First-principles data

Ba7CaCd2 (P1) by r²SCAN+D3(BJ) → enthalpy of formation -0.13 eV atom⁻¹
Ca4Bi6O13 (Amm2) by MACE-MPA-0 (machine-learned potential) → enthalpy of formation -2.00 eV atom⁻¹
Cd3SnSe4 (I-42m) by PBEsol → enthalpy of formation -0.43 eV atom⁻¹
La3Ge (I4/mmm) by PET-OMAD-S (machine-learned potential) → enthalpy of formation -0.50 eV atom⁻¹